formula & system & functional & remark & result \\
\hline
extra O atom at an interstitial site near the amorphous ZrO$_2$/amorphous Al$_2$O$_3$ interface & at a depth of 5.5 Å in amorphous Al$_2$O$_3$ from interface 1, bonded to 2 Al + 1 O for q = 0 and to 4 Al for q = -2 & r2SCAN meta-GGA & one site in one model; includes a wider rearrangement of the stack; not converged with the cell's size; the same calculation in HSE06 missed its lab check & thermodynamic transition level ε(0/-2) relative to the valence band maximum of amorphous ZrO$_2$ 1.01 eV \\
interstitial O near the interface of amorphous ZrO2 on amorphous SiO2 & 0.8 Å into the amorphous ZrO2 from interface 1, bonded to 2 O at charge +2, bonded to 3 Zr at charge -2 & HSE06 hybrid DFT & one site in one model; a metastable level; not converged with the cell's size; its depth differs with its charge; this method missed its lab check & thermodynamic transition level ε(+2/+1) relative to the valence band maximum of amorphous ZrO$_2$ 1.58 eV; E$_c$ − E(+2/+1), amorphous ZrO$_2$ 3.48 eV; thermodynamic transition level ε(+2/+1) relative to the valence band maximum of amorphous SiO$_2$ 2.28 eV; E$_c$ − E(+2/+1), amorphous SiO$_2$ 5.19 eV \\